DFT results

- IrNiCu2 [Pmm2]: GGA-PBEsol density of electronic states g(E) within roughly 0.2 eV on either side of the Fermi level 1.201 states/eV per atom, avg. Fermi velocity vF 2.418 10⁵ m/s, arithmetic mean of the Voigt and Reuss shear moduli 79.92 GPa, polycrystalline Young's modulus (Hill) 214.2 GPa, isotropically averaged Drude plasma energy 4.963 eV, mean ρ0 × λ over crystal directions 7.460 10⁻¹⁶ Ω m²